Cd4HgSe2Te3 in Cm, monoclinic / LDA / computed energy gap between occupied and unoccupied states: 0.000 eV
Ca2O4Sn in Pbam, orthorhombic, Rh_Ca, site fraction 1/8 / HSE06 / computed energy gap between occupied and unoccupied states: 2.894 eV / M_tot per cell: 3 μB / maximum local spin moment: 2.402 μB
Al2As7GaIn4 in R3m, rhombohedral, Al_In[0] (site 4 of 4), 42-atom simulation cell / AM05 / computed energy gap between occupied and unoccupied states: 0.047 eV
Ge7Si3Sn2 in Cm, monoclinic, Al_Si (next to 2 Ge and 2 Si), 11.1% Al-doped / HSE06 / computed energy gap between occupied and unoccupied states: 0.000 eV
CoO4P in Pnma, orthorhombic, Ir_Co, site fraction 1/8 / r²SCAN+rVV10 (remark: not the ground state) / computed energy gap between occupied and unoccupied states: 0.000 eV
La2O6RuSr in R-3, rhombohedral, Li_i[0], 30-atom simulation cell / r²SCAN / computed energy gap between occupied and unoccupied states: 0.297 eV
Hf2Se3Te in P2/m, monoclinic, Li_i[0], 24-atom simulation cell / r²SCAN+D3(BJ) / computed energy gap between occupied and unoccupied states: 0.000 eV
beta-HgS in F-43m, Mn substituting for Hg, 1 in 16 / r²SCAN+rVV10 / computed energy gap between occupied and unoccupied states: 0.000 eV
open-framework Si (Si24), Ag_Si (site 1 of 3), 8.33% Ag-doped / WC / computed energy gap between occupied and unoccupied states: 0.000 eV
AuPSr in P63/mmc, hexagonal, Pb_Au, site fraction 1/8 / HSE06 / computed energy gap between occupied and unoccupied states: 0.000 eV
pyrite-type N2Pd, Vac_N[0], 48-atom simulation cell / BLYP / computed energy gap between occupied and unoccupied states: 0.000 eV
MoS5Te3W3 in P3m1, trigonal / HSE12s+SOC / computed energy gap between occupied and unoccupied states: 0.033 eV